Simulation summary

We ran ωB97M-V//ωB97X-D3(BJ) on the capture of a free electron by vapor-phase W(CO)2(NH3) with dissociation to W(CO)(NH3)⁻ + CO (remark: not checked against measurements; spin-contaminated) and found that its thermodynamic threshold (T = 0 K) is 1.44 eV. When the ZrCl⁺ + Cl + 2e⁻ channel in electron ionization of gaseous ZrCl2 is calculated with ωB97M-V//ωB97X-D3(BJ) (remark: not checked against measurements), the thermodynamic threshold (T = 0 K) is 11.88 eV. We ran PBE0-D3(BJ)//ωB97X-D3(BJ) on the gas-phase dissociative electron attachment e⁻ + Ti(NEtMe)2 → Ti(NEtMe)⁻ + NEtMe (remark: not checked against measurements) and found that its thermodynamic threshold (T = 0 K) is 2.90 eV. When the polar dissociation of an isolated HfCl2(NH2) molecule to HfCl(NH2)⁺ and Cl⁻ by electron impact is calculated with B2GP-PLYP-D3(BJ)//ωB97X-D3(BJ) (remark: not checked against measurements), the thermodynamic threshold (T = 0 K) is 8.57 eV. When the gas-phase dissociative electron attachment e⁻ + RhCp(SMe2) → Rh(SMe2) + Cp⁻ is calculated with ωB97M-V//ωB97X-D3(BJ) (remark: not checked against measurements; a ground state's spin is unsure), the thermodynamic threshold (T = 0 K) is 1.29 eV. When the gas-phase dissociative electron attachment e⁻ + V(vinyl)Cl3 → V(vinyl)Cl2 + Cl⁻ is calculated with PBE0-D3(BJ)//ωB97X-D3(BJ) (remark: not checked against measurements), the thermodynamic threshold (T = 0 K) is -0.31 eV. When the gas-phase dissociative ionization e⁻ + Mo(NtBu)2H → Mo(NtBu)2⁺ + H + 2 e⁻ is calculated with r2SCAN-D4//ωB97X-D3(BJ) (remark: not checked against measurements), the thermodynamic threshold (T = 0 K) is 9.21 eV. We ran B2GP-PLYP-D3(BJ)//ωB97X-D3(BJ) on the gas-phase dissociative electron attachment e⁻ + MoCp2F → MoCp2 + F⁻ (remark: not checked against measurements) and found that its thermodynamic threshold (T = 0 K) is 1.16 eV. We ran PBE0-D3(BJ)//ωB97X-D3(BJ) on the gas-phase ion-pair formation e⁻ + Ga(MeCp) → Ga⁺ + MeCp⁻ + e⁻ (remark: not checked against measurements) and found that its thermodynamic threshold (T = 0 K) is 7.97 eV. When the gas-phase dissociative electron attachment e⁻ + AlCl(NCO) → Al(NCO)⁻ + Cl is calculated with ωB97M-V//ωB97X-D3(BJ) (remark: not checked against measurements), the thermodynamic threshold (T = 0 K) is 2.81 eV. We ran r2SCAN-D4//ωB97X-D3(BJ) on the capture of a free electron by vapor-phase CH3CHF2 with dissociation to CHF2⁻ + CH3 (parent molecule: 1,1-difluoroethane) (remark: not checked against measurements) and found that its thermodynamic threshold (T = 0 K) is 3.29 eV. When the gas-phase ion-pair formation e⁻ + Hf(CH2Ph)Cl3 → Hf(CH2Ph)Cl2⁺ (rearranged) + Cl⁻ + e⁻ is calculated with r2SCAN-D4//ωB97X-D3(BJ) (remark: not checked against measurements), the thermodynamic threshold (T = 0 K) is 7.23 eV. When the SnClI2⁺ + Cl + 2e⁻ channel in electron ionization of gaseous SnCl2I2 is calculated with PBE0-D3(BJ)//ωB97X-D3(BJ) (remark: not checked against measurements), the thermodynamic threshold (T = 0 K) is 11.35 eV. When the gas-phase ion-pair formation e⁻ + HfPhCl3 → HfPhCl2⁺ (rearranged) + Cl⁻ + e⁻ is calculated with B2GP-PLYP-D3(BJ)//ωB97X-D3(BJ) (remark: not checked against measurements), the thermodynamic threshold (T = 0 K) is 8.51 eV. We ran r2SCAN-D4//ωB97X-D3(BJ) on the SnH(NH2)2⁺ + H + 2e⁻ channel in electron ionization of gaseous SnH2(NH2)2 (remark: not checked against measurements) and found that its thermodynamic threshold (T = 0 K) is 9.62 eV. When the reaction LuCl(g) + e⁻ → Lu⁺(g) + Cl⁻(g) + e⁻ is calculated with r2SCAN-D4//ωB97X-D3(BJ) (remark: not checked against measurements), the thermodynamic threshold (T = 0 K) is 7.80 eV.